Crystal, Case, Functional, Remark, Initial-state In 1s core-level shift (CLS) from the mean In binding energy in the defect-free film [eV], "Initial-state contribution to the In 1s binding energy shift, referenced to the same atom with no defect present [eV]"
amorphous InGaZnO4 with a low mass density of 5.53 g cm⁻³, "In atom (bonded to 5 O; to 6 O without the defect; 2.64 Å from the defect) at an O vacancy (charge +2; the missing O was bonded to 3 In and 1 Ga; nearest metals Ga at 2.1 Å, In at 2.3 Å, In at 2.6 Å, In at 2.6 Å and Ga at 3.3 Å)", r2SCAN meta-GGA, "not checked against measurements; a learned potential made the glass; includes a lasting rearrangement of the glass; without the cell's charged background, about 0.2 eV higher per unit of positive charge; with the core hole its sign may differ", 0.20, 0.30